First-principles data

| crystal | space group | method | cell parameter a [Å] | b-axis lattice constant [Å] | c-axis length [Å] | D_calc [g/cc] | mean nearest-neighbor separation [Å] | lattice angle β of the conventional cell [degrees] |
|---|---|---|---|---|---|---|---|---|
| Co3Pt2Ni3 | Pm | DFT-PBEsol | 4.500 | 2.581 | 8.310 | 12.98 | 2.461 | 100.1 |
| CoNi3Ge4 | Pm | DFT-PBEsol | 5.316 | 3.370 | 5.803 | 8.394 | 2.316 | 90.07 |